Within BLYP+D3(BJ), a sheet of InGaSe2 (R3m) (1 layer) (remark: doubtful) is found to have an electron affinity of 4.3 eV.
Sb substituting for Ge (site 5 of 5) in Ge5Si7 (P1) (1 in 10) was studied in GGA-PBEsol, where its lattice parameter a equals 3.931 Å, its cell length b equals 6.871 Å, its lattice parameter c equals 10.35 Å, its average bond length at the dopant site (4 nearest neighbors) equals 2.581 Å and its change in cell volume per atom equals 1.638 %.
Within GGA-PBE, Ca6AsNSb2 (Fm-3m, no. 225) is found to have an electron effective mass m* of 0.24 m0.
A (11-20)-oriented surface of MgZnO2 (P3m1, no. 156) (4.9 Å thick film) was studied in GGA-PBE, where its ionisation energy equals 5.6 eV.
Within GGA-PBEsol, a nitrogen-on-oxygen substitution (next to 2 W) in RuWO5 (Amm2, no. 38) (doped with 5% nitrogen, biaxially strained by +0.75% in the ordered crystal's own (100) plane) is found to have a lattice parameter a of 3.733 Å, a cell length b of 3.933 Å, a lattice parameter c of 12.37 Å, an average bond length at the dopant site (2 nearest neighbors) of 1.826 Å and a change in cell volume per atom of 0.225 %.
A (11-20)-oriented surface of HfWN2 (P-6m2, no. 187) (4.4 Å thick film) was studied in GGA-PBEsol, where its work function φ equals 4.1 eV.
Within GGA-PBEsol, a (100)-oriented surface of SnSiO4 (P-421m, no. 113) (6.7 Å thick film) is found to have an average nearest-neighbor distance ⟨dNN⟩ of 1.790 Å, a film thickness measured between the outermost atomic centers of 6.514 Å and a min. internuclear distance of 1.686 Å.
A cobalt-on-lithium substitution in ferroelectric LiNbO3 (R3c, no. 161) (1 of 8 replaced) was studied in GGA-PBEsol, where its substitution energy E_sub equals 3.8 eV.